When B on Zn's site in MgZnO2 (space group Pmc21) (an ordered alloy) is calculated with DFT-r2SCAN, the Bader charge of the B atom (defect charge +1) is 2.40 e.

When a B$_{\mathrm{As}}$ center in ordered Ga$_{0.875}$Al$_{0.125}$As (space group #216) (site 16e of an ordered alloy, 4 Ga neighbours, ⟨d⟩ = 2.46 Å) is calculated with DFT-r2SCAN, the Bader charge of the B atom (defect charge 0) is -0.67 e and the Bader charge of the B atom (defect charge -2) is -0.71 e.